Computed values

an isolated pair of neutral Sn and Au atoms, lowest electronic state found, head-on collision, by centre-of-mass energy by scalar-relativistic PBE0 (remark: not checked against measurements) => distance of closest approach (at 1000 eV) 0.762 Å, distance of closest approach (at 3000 eV) 0.561 Å
an isolated pair of neutral Si and Ni atoms, lowest electronic state found, head-on collision, by centre-of-mass energy by scalar-relativistic r²SCAN (remark: not checked against measurements) => distance of closest approach (at 1000 eV) 0.457 Å, distance of closest approach (at 3000 eV) 0.3039 Å
isolated neutral Fe–Co atom pair, energies in the center-of-mass system, collision at zero impact parameter, lowest state found by scalar-relativistic ωB97M-V (remark: not checked against measurements) => distance of closest approach (at 1000 eV) 0.518 Å, distance of closest approach (at 3000 eV) 0.3648 Å
isolated neutral Tc–Pd atom pair, energies in the center-of-mass system, collision at zero impact parameter, lowest state found by scalar-relativistic CCSD(T) (remark: not checked against measurements) => distance of closest approach (at 30 eV) 1.381 Å, distance of closest approach (at 100 eV) 1.136 Å, distance of closest approach (at 300 eV) 0.915 Å, distance of closest approach (at 1000 eV) 0.691 Å, distance of closest approach (at 3000 eV) 0.4912 Å